crystal  space group  method  result
K2TlTiCl6  P-1  HSE06 hybrid DFT  calculated band gap 2.69 eV
HfZrRhIr  No. 216  r2SCAN meta-GGA  bandgap calculated with spin–orbit coupling (SOC) 0.00 eV
Co$_{2}$RuZnN  No. 123  r2SCAN meta-GGA  elastic tensor component C$_{11}$ 364 GPa; elastic tensor component C$_{12}$ 166 GPa; elastic tensor component C$_{13}$ 124 GPa; elastic tensor component C$_{33}$ 469 GPa; elastic tensor component C$_{44}$ 96.8 GPa; elastic tensor component C$_{66}$ 107 GPa
Ca$_{2}$NiCuSn$_{4}$  No. 38  r2SCAN meta-GGA  plasma energy 4.39 eV; Fermi-surface rms average of v$_{F}$ 7.01 ×10⁵ m/s; λ × ρ$_{0}$ 18.5 ×10⁻¹⁶ Ω m²; plasma frequency along the direction where it is lowest 3.41 eV; ħω_p (max) 4.87 eV; ρλ product along the best axis 14.6 ×10⁻¹⁶ Ω m²
Pd$_{6}$Sb$_{2}$Se  No. 189  r2SCAN meta-GGA  bandgap calculated with spin–orbit coupling (SOC) 0.00 eV
CaMo2B6  Immm  r2SCAN meta-GGA  Mo 4d orbital occupancy per atom 5.1; molybdenum 4d band centre (filled states only, Fermi level at zero) -3.74 eV; B 2p orbital occupancy per atom 2.5; boron 2p band centre (filled states only, Fermi level at zero) -4.67 eV
Cs$_{3}$MnF$_{7}$  No. 127  r2SCAN+U  convex hull distance ΔE$_{hull}$ 0.0 meV per atom; density ρ 4.49 g cm⁻³
WRu$_{5}$  No. 189  r2SCAN meta-GGA  elastic tensor component C$_{11}$ 586 GPa; elastic tensor component C$_{12}$ 214 GPa; elastic tensor component C$_{13}$ 188 GPa; elastic tensor component C$_{33}$ 674 GPa; elastic tensor component C$_{44}$ 191 GPa
NiHfAsO$_{6}$  No. 102  HSE06 hybrid DFT  calculated direct gap E$_{g}$^dir 1.63 eV; bandgap calculated with spin–orbit coupling (SOC) 1.51 eV
Y$_{2}$C$_{2}$Te  No. 15  r2SCAN meta-GGA  ε′(633 nm) 3.9; imaginary part of the dielectric function at 633 nm 4.3
Ca$_{5}$Au$_{6}$  No. 71  r2SCAN meta-GGA  absorption cross section per unit volume of a small sphere in water from 400 to 700 nm 28 μm²/μm³; absorption cross section per unit volume of a small sphere in water from 700 to 1350 nm 11 μm²/μm³
Ba$_{2}$Au$_{7}$Zn  No. 115  r2SCAN meta-GGA  plasma energy 4.07 eV; Fermi-surface rms average of v$_{F}$ 6.91 ×10⁵ m/s; λ × ρ$_{0}$ 22.0 ×10⁻¹⁶ Ω m²; plasma frequency along the direction where it is lowest 3.15 eV; ħω_p (max) 4.46 eV; ρλ product along the best axis 18.9 ×10⁻¹⁶ Ω m²
NbCrNi  Amm2  r2SCAN meta-GGA  formation energy per atom -0.03 eV per atom
HfPd$_{6}$Au$_{2}$  No. 12  r2SCAN meta-GGA  5d-projected local density of states at the Fermi level per eV per hafnium atom 0.36; 4d-projected local density of states at the Fermi level per eV per palladium atom 0.28; 5d-projected local density of states at the Fermi level per eV per gold atom 0.078
C$_{16}$H$_{14}$O$_{2}$  No. 4  r2SCAN+rVV10  elastic tensor component C$_{46}$ 1.7 GPa
In$_{2}$AlSe$_{4}$  No. 121  r2SCAN+rVV10  shortest Al–Se distance 2.40 Å; shortest In–Se distance 2.69 Å